Simulation summary

| crystal | symmetry | expt. | functional | shear modulus of elasticity [GPa] | E-modulus [GPa] |
|---|---|---|---|---|---|
| RhSiTe | Pbca | - | r2SCAN meta-GGA | 84 | 206 |
| NaInO₂ (sodium indate) | R-3m | - | r2SCAN+rVV10 | 66 | 165 |
| MoCd₇Hg₈Te₈Se₈ | P1 | - | r2SCAN+rVV10 | 11 | 31 |
| kesterite copper cadmium tin sulfide | - | - | r2SCAN+rVV10 | 25 | 68 |
| Al₃BC₃ | P6₃cm | Al3BC3 (phase not stated): shear modulus 64 GPa (ceramic), Young's modulus 163 GPa (ceramic) | r2SCAN meta-GGA | 67 | 176 |
| erbium cobalt silicide (Er₂Co₃Si₅) | C2/c | - | r2SCAN meta-GGA | 94 | 235 |
| Sc₃Se₂S | Immm | - | r2SCAN+rVV10 | 51 | 130 |
| intermetallic Fe₃Pt₄Al | P4/mmm | - | r2SCAN meta-GGA | 88 | 231 |
| LiRu15B24 | P3m1 | - | r2SCAN meta-GGA | 176 | 440 |
| lithium neodymium selenide (Li₃NdSe₃) | R-3 | - | r2SCAN meta-GGA | 25 | 61 |
| cobalt titanium germanide (Co₂TiGe) | Fm-3m | - | r2SCAN meta-GGA | 99 | 256 |
| Pb₂As₂Te₅ | P-3m1 | - | r2SCAN+rVV10 | 25 | 62 |